Calculated properties

Ga6NiLa2 [Fm-3m, cubic] was studied in r2SCAN+rVV10, where its density of states within about 0.2 eV of the Fermi energy equals 0.298 states/eV per atom.